Calculated properties

rhombohedral caustic soda [R3m], applied [0001]–[11-20] shear of +2.25% by HSEsol => calculated Eg^dir 5.144 eV
Bi2FeAlO6 [R3], +2% biaxial strain in the (0001) plane by GGA-PBEsol (remark: not the ground state) => strain component in the direction normal to (0001) -1.258 %
In2GaAlSe6 [P-6m2] by TPSS => volume per atom 25.1 Å3/atom
TeSe [P3221], -1.6% biaxial strain in the (0001) plane by LDA => lowest zone-center optical phonon frequency (negative if imaginary) 43.95 cm⁻¹